Simulation summary

Q: What does r2SCAN with spin–orbit coupling give for p-type carriers in TaSeO5 (space group #1) (remark: The holes are so heavy that they may hop rather than move in bands, which the calculation assumes)?
A: The S (300 K, doping 1e+18 cm⁻³) is 739 uV/K, the S (300 K, doping 1e+19 cm⁻³) is 540 uV/K, the S (300 K, doping 1e+20 cm⁻³) is 343 uV/K and the S (300 K, doping 1e+21 cm⁻³) is 148 uV/K.

Q: What does r2SCAN with spin–orbit coupling give for p-type carriers in ZnCd3O4 (space group #31) (remark: The undoped crystal's own electrons and holes change the coefficient by 10 μV/K or more up to 10¹⁸ per cm³ at 300 K, up to 10¹⁹ at 600 K and up to 10²⁰ at 900 K, and the second set's often at heavier doping and lower temperature too. Those values, of which some even have their sign reversed, hang on the gap, and on giving electrons and holes the same relaxation time. r2SCAN usually makes a gap too narrow. HSE06 gives these bands a gap of 1.29 eV)?
A: The maximum PF/τ at 300 K with a Seebeck coefficient of at least 100 μV/K in magnitude is 11 ×10¹⁰ W/(m K² s).

Q: What does r2SCAN give for NaWO3 (space group Pm-3m)?
A: The net magnetization is 0.0 μB/atom.

Q: What does r2SCAN give for CuSc5S8 (space group F-43m)?
A: The per-axis rms displacement of Cu atoms from equilibrium at 0 K is 0.053 Å, the per-axis rms displacement of Sc atoms from equilibrium at 0 K is 0.048 Å and the per-axis rms displacement of S atoms from equilibrium at 0 K is 0.052 Å.